According to DFT-PBEsol, the (010) surface plane of YHf5N6 (space group C2/m) (thickness t = 14.5 Å) has a surface formation energy of 3.26 J/m2. At the HISS level, Si-site Ge in Co3Si (space group I4/mcm) (1 of 8 replaced) (remark: doubtful: the run may have ended in a false, metastable or unconverged electronic or spin state) shows a near-Fermi-level density of states (DOS, window half-width ≈ 0.4 eV) of 0.209 states/eV per atom, a spin polarization ratio near the Fermi energy of 2.48 %, a net spin magnetisation per cell of 36.46 μB and a maximum site-projected spin moment of 1.758 μB. According to DFT-PBEsol, Au4Ag5In (space group C2/m) (remark: without LO-TO splitting) has a highest Γ-point phonon frequency of 161 cm⁻¹. According to DFT-HSE06, the (100) surface of ScHfSn (space group P4/nmm) (6.3 Å film) has a workfunction of 3.65 eV. At the r²SCAN+D3(BJ)-ATM+SOC level, Se-site P in Y2TeSe (space group P6_3/mmc) (1 of 8 replaced) shows a near-Fermi-level density of states (DOS, window half-width ≈ 0.4 eV) of 0.339 states/eV per atom. According to DFT-r2SCAN, the (110) surface of Y8Zn2In (space group C2/m) (14.4 Å film) has a near-Fermi-level density of states (DOS, window half-width ≈ 0.2 eV) of 1.039 states/eV per atom. At the DFT-PBEsol level, Ba3O2 (space group I4_1md) shows a near-Fermi-level density of states (DOS, window half-width ≈ 0.2 eV) of 0.460 states/eV per atom. At the DFT (LDA) level, a slab model of the (001) surface of TaNb2 (thickness of about 10 Å, with substitution of the outermost Nb by V) shows a workfunction of 3.84 eV. At the r²SCAN-L level, a neutral Au vacancy (site 4 of 5) in Au5Ag2In6Sb2 (space group P1) (30-atom cell) shows a near-Fermi-level density of states (DOS, window half-width ≈ 0.4 eV) of 0.332 states/eV per atom. At the DFT-PBEsol level, the (10-10) surface plane of Ti6N2O (space group P-31m) (thickness t = 13.4 Å) shows a workfunction of 3.22 eV. At the r²SCAN+D3(BJ)-ATM+SOC level, the (100) surface plane of In4PAs3 (space group Pmn2_1) (thickness t = 6.4 Å) (remark: doubtful: it includes the strain energy of another functional's geometry) shows a surface formation energy of 0.76 J/m2. According to v2-sregTM, a slab model of the (10-10) surface of TaMoFe4 (thickness of about 8 Å, with substitution of the outermost Fe by Ru) has a near-Fermi-level density of states (DOS, window half-width ≈ 0.2 eV) of 1.136 states/eV per atom, a spin polarization ratio near the Fermi energy of -13.16 % and a maximum site-projected spin moment of 1.983 μB. According to r²SCAN+rVV10, a neutral S interstitial in MnGa2S2Se2 (space group P1) (35-atom cell) has a net spin magnetisation per cell of 25 μB and a maximum site-projected spin moment of 4.440 μB. According to DFT-r2SCAN, InAl2N3 (space group Imm2) has a theoretical band gap E_g of 2.19 eV. At the DFT-HSE06 level, the (10-10) surface plane of Mg3RhPt2 (space group P-3m1) (thickness t = 11.4 Å) shows a workfunction of 4.01 eV. At the DFT-r2SCAN level, the (100) surface of MgC2 (space group P42/mnm) (3.9 Å film) shows a surface formation energy of 1.10 J/m2. According to DFT-HSE06, Np2TaRh9 (space group P-3m1) has a magnetic moment of 0.49 μB per atom. At the DFT-PBEsol level, a neutral Ba vacancy (11-fold site) in Ba2SiS4 (space group Ama2) (28-atom cell, from the pure elements) shows a defect formation energy of 7.16 eV. At the PET-MAD-S 1.6+D3(BJ) (machine-learned potential) level, Ag2In2TeSe3 (space group C2) shows a formation energy of -0.46 eV/atom. According to PBE0, MgHfN2 (space group R-3m) has a theoretical widest band gap in the vicinity of the Fermi level of 2.909 eV and a theoretical electronic gap between occupied and empty levels of 2.909 eV. According to TASK, the (100) surface plane of KHBr2 (space group I4/mcm) (thickness t = 10.9 Å) has an ionization potential (IP) of 7.21 eV. According to PET-MAD-S 1.6+D3(BJ) (machine-learned potential), a neutral F interstitial in Ga4AlP4As (space group I-4) (30-atom cell, from the pure elements) has a defect formation energy of -1.73 eV. According to rVV10, CoAsO4 (space group C2/m) has a m_e* of 1.03 m0. At the r²SCAN+D3(BJ)-ATM level, cadmium metastannate (space group R3c) (remark: doubtful: it includes the strain energy of another functional's geometry) shows a formation energy of -1.67 eV/atom.